DFT results

BiCl14Rb in P1, triclinic was studied in r2SCAN+rVV10, where its centroid of the occupied Cl 3p PDOS (E_VBM = 0) equals -2.12 eV. Within r2SCAN+rVV10, YSbTe in Pnma is found to have a centroid of the occupied Te 5s PDOS (E_VBM = 0) of -11.41 eV, a Te 5p orbital occupancy per atom of 4.5 and a centroid of the occupied Te 5p PDOS (E_VBM = 0) of -2.94 eV. Cl6HfTe6 in Pbcm, orthorhombic was studied in r2SCAN+rVV10, where its centroid of the occupied Cl 3p PDOS (E_VBM = 0) equals -2.77 eV. Within r2SCAN+rVV10, GeSbSe in Pnna, orthorhombic is found to have a centroid of the occupied Sb 5p PDOS (E_VBM = 0) of -2.29 eV, a Se 4p orbital occupancy per atom of 4.4 and a centroid of the occupied Se 4p PDOS (E_VBM = 0) of -2.39 eV.